First-principles data

Compound, Space group, Case, Method, Remark, Result
GaP, -, "O atom occupying a P lattice site next to the Ga vacancy, charge 0, spin 1, about C3v symmetry, nucleus: Ga with 4 P at 2.36 to 2.37 Å, 4.65 Å from the atom with the most spin, mean of 3 alike", DD-PBE0 on HSE06 geometries, the isotropic part lacks core polarization, gallium-69 contact hyperfine constant -4.77 MHz; Ga-69 dipolar hyperfine constant A_dip (A∥ = A_iso + 2A_dip) -0.13 MHz
amorphous In-Ga mixed oxide with a molar In-to-Ga ratio of 1:1, -, "H atom (neighbours Ga at 1.80 Å (which has 4 O), In at 1.84 Å (4 O); nearest O at 2.30 and 2.43 Å) at an O vacancy holding one H (charge +1; as H on metal; the missing O was bonded to 1 In and 2 Ga; nearest metals Ga at 1.6 Å, In at 2.1 Å, Ga at 2.1 Å, In at 3.5 Å and Ga at 3.7 Å)", DFT (r2SCAN), "such values missed their lab check, which had only other elements; a learned potential made the glass", C_Q (e²qQ/h) of ²H 0.044 MHz; quadrupolar asymmetry parameter ηQ 0.63
glassy GeS₂, -, "one triplet O2 molecule, at one cell's bottleneck, in a ring of 9 Ge and 9 S atoms, centred 2.48 Å from the nearest atom of the undisturbed glass, closest contact O to S 3.00 Å", rev-vdW-DF2 on r²SCAN+rVV10 geometries, "not checked against measurements; a learned potential made the glass; the search can miss sites where the gas takes an electron or reacts; the top is approximate, as no saddle converged", "activation energy for permeation, from the gas phase to the top of the easiest path through the glass 0.13 eV; bottleneck energy of the easiest diffusion path through the glass, relative to the most stable site 0.38 eV"
Al₂Pt, Fm3̄m, In atom occupying a Pt lattice site, optB86b-vdW on r²SCAN geometries, not checked against measurements, heat of solution of indium (references: bulk In and bulk Pt) 3.13 eV
"hydroxyl-terminated α-Al₂O₃(0001) (bridging OH, 15.3 nm⁻²)", -, "ordered monolayer of the silanetriol C6H7F9O3Si (O-H* + R-Si(OH)3 → O-Si(OH)2R* + H2O, R = 1H,1H,2H,2H-perfluorohexyl), grafting density 2.56 molecules/nm², 1 per simulation cell", rev-vdW-DF2, not checked against measurements; the silanes aren't cross-linked, "monolayer formation energy per molecule from the uncoated substrate and the vapor (negative values favorable) -0.74 eV; areal reaction energy ΔE/A (uncoated surface and gas as reference, ΔE < 0 favorable) -1.9 eV/nm²"
gaseous NbEtF4, -, name: ethyltetrafluoroniobium, binary-encounter-Bethe (BEB) theory on G0W0 levels//ωB97X-D3(BJ), not checked against measurements, total electron ionization (EI) cross-section maximum 14.2 Å²; E(σ_max) for electron-impact ionization 98 eV
the reaction Ru(acac)3* → Ru(acac)2* + acac* on Al-terminated RuAl(100) precovered with 1.9 CH3CH(CH2)CH3 per nm², -, "1.61 nm² cell, acac: acetylacetonate", r²SCAN+rVV10//rev-vdW-DF2, "the same calculation in rev-vdW-DF2 missed its lab check on clean surfaces' barriers; a lower path may have been missed; any barrier to entering the layer is left out; no saddle, and the path may rise further", "highest energy on the proposed pathway, relative to the vapour-phase reactant -2.92 eV"
"Ge(111) capped by a monolayer of F, one on each topmost Ge", -, "etch step (*Ge)3GeF + MeOH(g) → (*Ge)3Ge(OCH3) + HF(g) (MeOH replacing F), 1.25 nm² slab cell", transition-state theory on ωB97M-V//r²SCAN+rVV10 with a CCSD(T) cluster correction, r2SCAN+rVV10 missed its lab check on barriers, "log10 of the rate in s⁻¹ at which a free site reacts over the barrier with the gas at 1 Torr, 25 °C 1.7; log10 of the rate in s⁻¹ at which a free site reacts over the barrier with the gas at 1 Torr, 250 °C 1.3; log10 of the rate in s⁻¹ at which a free site reacts over the barrier with the gas at 1 Torr, 600 °C 1.2; log10 of the surface reaction rate constant in s⁻¹ at 25 °C, from the adsorbed state 3.4; log10 of the surface reaction rate constant in s⁻¹ at 250 °C, from the adsorbed state 7.3; log10 of the surface reaction rate constant in s⁻¹ at 600 °C, from the adsorbed state 9.4"
the aqueous cleavage of the Al-O bond of Al(OH)2(H2O)-OAl(OH)2(H2O) (a cluster model of Al2O3) by HBr, -, "3 further explicit waters, etchant at 1 mol/L, its parts already together, an alternative to the lowest path found, a path on which the metal first binds the new group", PBE0-D3(BJ)/SMD//B3LYP-D4, "this method missed its lab check; the vibrations don't confirm a saddle; the metal has fewer neighbors than in many solids, so may react far more easily than its film; the metal may hold too few waters; ωB97M-V's barriers on metals are below measured ones; forms with a further bridge, which can be much lower, were left out", "ΔG‡(25 °C, largest rise from reactants or any earlier minimum) 58.3 kJ/mol"
rearranged m-ZrO₂(001) slab with HBr adsorbed on the bare surface at an areal density of 11.2 nm⁻², -, 1.07 nm² slab cell, r²SCAN+rVV10, "a rebuilt layer, which a real surface needn't reach", "modification-induced vacuum level shift, measured against the potential deep inside the slab 0.93 eV"
a-InGaZnO₄ (cooling rate 3 K/ps), -, "O atom (neighbours Zn at 1.92 Å (which has 4 O), In at 2.07 Å (4 O), In at 2.12 Å (6 O), Zn at 2.16 Å (3 O); 2.67 Å from the defect) at an O vacancy with one H 2.2 Å away (charge -1; as H on metal; the missing O was bonded to 1 In, 1 Ga and 2 Zn; the metals nearest to the vacant site are Ga at 1.7 Å, Zn at 1.8 Å, Zn at 2.3 Å, In at 2.4 Å and Zn at 2.9 Å)", DFT (r2SCAN), "not checked against measurements; a learned potential made the glass; metals trap two of the electrons, and in HSE06 such forms are almost never as stable as charge +1; without the cell's charged background, about 0.2 eV higher per unit of positive charge; with the core hole its sign may differ", initial-state oxygen 1s core-electron binding energy minus its mean value in the film without defects 0.17 eV; initial-state ΔBE(O 1s) vs. the same atom without the defect 0.64 eV
"O-doped AlSb (F-43m, 2.7×10²⁰ cm⁻³, 1.56% of Sb sites substituted)", -, "periodic array of neutral dopants, undoped r2SCAN+rVV10 lattice, site symmetry 3m, no SOC", DFT (r2SCAN), not checked against measurements; one dopant per cell can't show mixed charge states, number of free charge carriers in the host bands per impurity atom 0.00
added Ca atom in a-Si:H (H content 10 at.%), -, average of the lowest-energy sites of the cells, DD-PBE0 on r²SCAN geometries, not checked against measurements; a learned potential made the glass, E(2+/0) - E_VBM 0.59 eV
(011̄2) face of α-AlF₃ after addition of one AlF₃ formula unit, -, "ligand transfer F* + Zn(acac)2 → acac* + ZnF(acac), which hands acac to the added Al atom (originally bonded to 5 F), 1.92 nm² slab cell", ωB97M-V//r²SCAN+rVV10, not checked against measurements, "E_ads before reaction (negative = bound) -2.23 eV; E_rxn for the most stable form of the surface found, isolated reactants to isolated products -0.35 eV"
gallium vacancy near the interface of an Al₂O₃ layer on the Ga-terminated GaAs(001) surface, -, "0.1 Å into the GaAs from interface 1, the upper cation-terminated (001) face of GaAs against Al₂O₃, site bonded to 2 As + 3 O", hybrid DFT (HSE06), one site in one model; includes a wider rearrangement of the stack; not converged with the cell's size; this method missed its lab check, "-1/-3 trap level above the GaAs valence band edge 0.72 eV; EC − Et (-1/-3, GaAs) 0.53 eV; (-1/-3) charge transition level above the VBM of amorphous Al₂O₃ 3.48 eV; trap level (-1/-3) below EC of a-Al₂O₃ 1.96 eV"
"chlorinated rutile TiO2(110), with 2.6 terminal Cl and 2.6 bridging Cl per nm²", -, "O atom (bonded to H and C, and to Ti of the surface; donating an H bond to Cl) of intact adsorbed MeOH, coverage 0.87 × 10¹⁴ cm⁻²", r²SCAN on r²SCAN+rVV10 geometries, -, "ground-state Bader charge of O -1.22 e; Bader charge of O with the core hole (hole charge included) -0.77 e; number of electrons gained by the adsorbate on core-hole formation from Bader analysis, which overestimates the charge transfer 0.24"